| formula | space group | case | method | remark | formation enthalpy [eV/atom] |
|---|---|---|---|---|---|
| tetragonal Ti5PtZn2 | I4/mmm | - | r²SCAN | doubtful: it includes the strain energy of another functional's geometry | -0.4 |
| Ti2RuCoSi2 | Pmn21 | - | PBEsol | - | -0.9 |
| rhombohedral CdIn4P4Se | R3m | - | PET-OMat-S (machine-learned potential) | - | -0.3 |
| monoclinic Hf2RuAu6 | C2/m | - | r²SCAN | - | -0.4 |
| monoclinic SnGe2SiSe4S4 | P2 | - | PET-OMat-S (machine-learned potential) | - | -0.4 |
| Cu7AuIn | Imm2 | - | PET-MAD-S 1.6 (machine-learned potential) | - | 0.0 |
| AlSn4 | Ccce | - | SevenNet-0 (machine-learned potential) | doubtful: it relaxed to a cell whose proportions differ from the given one's by over 8% | 0.1 |
| rhombohedral La2Rh3Hg | R-3m | - | HSE06 | - | -0.7 |
| cubic Ag3AuSn4Sb4 | P-43m | - | AM05 | - | 0.0 |
| tetragonal V3Rh2Pt | P4/mmm | - | r2SCAN+rVV10+SOC | - | -0.5 |
| orthorhombic Mn2Fe2Co | Fmmm | - | HSE06 | doubtful: it includes the strain energy of another functional's geometry | 0.5 |
| trigonal TlMnSbI6 | P312 | - | r²SCAN | - | -0.8 |
| monoclinic TlCu3Se2 | C2/m | - | HSE06 | - | -0.3 |
| monoclinic Ca2CrNbO6 | P21/c | - | r²SCAN | not the ground state | -3.1 |
| ZrTi3Te12 | Cm | - | rVV10 | - | -0.5 |
| Ti2PtSi2 | P4/mbm | - | r2SCAN+SOC | - | -0.9 |
| triclinic Ni6Au2Sn4BiSb | P1 | - | GAM | doubtful: it includes the strain energy of another functional's geometry | 0.0 |
| Nb2Mo3WCr2N4 | I4mm | - | SevenNet-l3i5 (machine-learned potential) | - | -0.5 |
| orthorhombic ordered Sb2Se1.5Te1.5 | Immm | - | PET-OMAD-S (machine-learned potential) | - | -0.1 |
| tetragonal Ag4Cu | P4/nmm | - | PET-MAD-S 1.6 (machine-learned potential) | - | 0.1 |
| rhombohedral ZnGeS3 | R-3 | - | rev-vdW-DF2 | - | -0.5 |
| orthorhombic La3Ni2N3SbP | Cmcm | - | HSE06 | - | -1.1 |
| tetragonal VSiTe | P4/nmm | freestanding sheet, 1L | HSE06+D3(BJ) | doubtful: it includes the strain energy of another functional's geometry | -0.3 |
| CaBi2O4 | C2/m | - | MACE-MPA-0+D3(BJ) (machine-learned potential) | - | -2.0 |